First-principles data

Q: What does r2SCAN meta-GGA give for RhAg₄ [I4/m, No. 87] (+2.4% uniaxial strain parallel to [001])?
A: The average transverse strain is -0.927 %.

Task: estimate the HSE06 hybrid DFT result for Te₃SeO₈ [C2, No. 5] (at a pressure of 4 GPa) (remark: without LO-TO splitting).
Answer: highest Γ-point phonon frequency 851 cm⁻¹

Task: estimate the MACE-MPA-0 (machine-learned potential) result for CrMo₂Fe₆Si₃ [Immm, No. 71].
Answer: volume per atom 11 Å3/atom

Q: What does r2SCAN0 give for Mg4Se3O [P-43m]?
A: The theoretical Eg^dir is 3.244 eV.

Q: What does r2SCAN-L give for CaCu₂SeS [C2/m, No. 12] (remark: doubtful: it includes the strain energy of another functional's geometry)?
A: The formation energy per atom is -1.0 eV per atom.

Task: estimate the DFT (PBEsol) result for La₂BiSb [P4/mmm, No. 123].
Answer: lowest zone-center optical phonon frequency (negative if imaginary) 52.05 cm⁻¹

Q: What does vdW-DF3-opt1 give for graphite (C) [P6₃/mmc, No. 194] (-1% uniaxial strain parallel to [11̄00])?
A: The lowest zone-center optical phonon frequency (negative if imaginary) is 48.24 cm⁻¹.

Task: estimate the r2SCAN meta-GGA result for BaAg₂Sb₄ [Fddd, No. 70] (remark: doubtful: it relaxed to a cell whose proportions differ from the given one's by over 8%).
Answer: density of states N(E) averaged over approximately EF ± 0.4 eV 0.108 states/eV per atom

Task: estimate the MS2 result for RbLaF₄ [P4/mmm, No. 123] (remark: doubtful).
Answer: CBM effective mass 0.72 mₑ

Task: estimate the DFT-LDA result for IrTeI [P3m1].
Answer: lowest zone-center optical phonon frequency (negative if imaginary) 125.9 cm⁻¹

Q: What does HISS give for palmierite-type Ba₃Nb₂O₈ (under biaxial strain of -1.6% in the (0001) plane)?
A: The theoretical Eg^dir is 7.057 eV.

Task: estimate the r2SCAN meta-GGA result for BaPdSn [P6₃/mmc, No. 194] (lattice fixed to that of BaCuSn).
Answer: theoretical bandgap 0.0 eV